Li₂TaNbO₆ (R3̄, rhombohedral); PBEsol; mean electron mass 0.61 m_e
CsCl-type RuSi (Pm3̄m, cubic), ε_biax = -1% in the (001) plane; PBEsol; density of states within about 0.2 eV of the Fermi level 0.113 states/eV per atom; energy relative to the unstrained cell 4.900 meV/atom; mean in-plane stress, positive in tension -6.090 GPa
FeTi2S3Se (Cm); vdW-DF-C09; energy of formation -1.33 eV/atom
AuCuO₂ (R3̄m, rhombohedral); PBEsol+SOC; calculated band gap 0.00 eV
AgAl₃ (C2/m, monoclinic); PBEsol; volume 16.3 Å³/atom
InBAs₂ (P3m1, trigonal), in the unit cell of InBP₂; PBEsol; density of states within about 0.2 eV of the Fermi level 0.217 states/eV per atom; mean Fermi velocity 4.840 10⁵ m/s
In₇PAs₆ (R3, rhombohedral), ε_biax = +1.5% in the (112̄0) plane; PBEsol; volume 28.3 Å³/atom
SnSiGeO₆ (P1, triclinic), +2.4% biaxial strain parallel to (010), zero out-of-plane strain; PBEsol; mean electron mass 0.49 m_e
Sn3SiSe8 (Immm); MACE-MPA-0 (machine-learned potential) (remark: without LO-TO splitting); top optical phonon 255 cm-1
InGaAl₂O₆ (P3̄m1, trigonal); r²SCAN; mean electron mass 0.30 m_e
Pb2HfNbO6 (P4/mmm), at 5 GPa; SevenNet-l3i5 (machine-learned potential); volume 13.8 Å³/atom
AlB₂ (P6/mmm, hexagonal), in the unit cell of MgB₂; PBEsol; density of states within about 0.2 eV of the Fermi level 0.143 states/eV per atom